ErNiAl4 [Cmcm] / r2SCAN meta-GGA / shear modulus of elasticity 66.7 GPa / E-modulus 165 GPa / Poisson ratio 0.23 / ρ_calc 5.51 g/cm^3 / bulk modulus B 103 GPa / universal elastic anisotropy (A_U) 0.38
Sr2MnCl6 [P21/c] / r²SCAN+U+rVV10 shifted to the HSE06 gap / RI at 589 nm (vibration direction 14° from a) 1.78 / refractive index at 589 nm at 48° to the c axis 1.79 / b-axis refractive index at 589 nm 1.80
monoclinic Al1 Ge1 S3 Tl1 [P2₁/m] / r²SCAN shifted to the HSE06 gap / theoretical absorption edge offset above E_g 0.35 eV / direct absorption onset at α = 10 μm⁻¹ 2.30 eV / linear absorption coefficient (direct transitions, 589 nm) 5.2 per μm / ideal solar cell efficiency η (thickness L = 0.5 μm, direct absorption) 21.1 %
MnTi4(PO4)6 [R-3] / r²SCAN+U shifted to the HSE06 gap / ordinary refractive index at 589 nm 1.88 / refractive index along the c axis at 589 nm 1.87